DD-RSH-CAM with spin-orbit coupling predicts that BiSCl (R-3m) has a computed DD-RSH-CAM direct–fundamental gap difference Eg,dir − Eg of 0.41 eV.